At the DFT-PBEsol level, cubic ordered Sr$_{0.5}$Ca$_{0.5}$Au [Fm$\bar{3}$m] shows a Debye temperature from elastic constants of 171.2 K.
According to DFT-PBEsol, orthorhombic W$_{2}$Ni [Cmmm] has a Debye temperature from elastic constants of 331.6 K.
At the MACE-MPA-0 (machine-learned potential) level, Sn2PbSi [C2/m] shows a Debye temperature from elastic constants of 130.1 K.
According to optPBE-vdW, trigonal BeZnTe$_{2}$ [P3m1] has a Debye temperature from elastic constants of 256.3 K.
At the DFT-PBEsol level, Ag2TlBiI4Br2 [P1] shows a Debye temperature from elastic constants of 84.86 K.
According to DFT-PBEsol, La2Cl3I3 [P-6] has a Debye temperature from elastic constants of 190.9 K.
According to DFT-PBEsol, tetragonal VPd$_{2}$Ag [P4/mmm] has a Debye temperature from elastic constants of 332.7 K.
According to DFT-PBEsol, cubic HfTiMoPd [F$\bar{4}$3m] has a Debye temperature from elastic constants of 348.2 K.
At the DFT-PBEsol level, tetragonal CsAgH$_{3}$ [I4/mmm] shows a Debye temperature from elastic constants of 150.5 K.
According to SevenNet-0 (machine-learned potential), In2Al3As3P2 [Imm2] has a Debye temperature from elastic constants of 303.3 K.
According to DFT-PBEsol, orthorhombic Zr$_{2}$CO [Pmma] has a Debye temperature from elastic constants of 623.7 K.
At the DFT-r2SCAN level, orthorhombic Lu$_{3}$SeP$_{2}$ [Immm] shows a Debye temperature from elastic constants of 334.4 K.